At the SevenNet-0 (machine-learned potential) level, MoLiPO5 (space group Pnma) (biaxial ε_∥ = +1%, (100) plane) shows a volume of 11.9 Å³/atom.
According to GGA-PBE, a sheet of TaS2 has a density of states within about 0.2 eV of the Fermi level of 0.509 states/eV per atom.